{"formula": "gas-phase dissociation AlMe2(iBu)⁻ → AlMe(iBu) + CH3⁻", "xc": "ωB97M-V//ωB97X-D3(BJ)", "remark": "not checked against measurements; the ion is at best metastable", "energy of dissociation at 0 K [eV]": 3.45}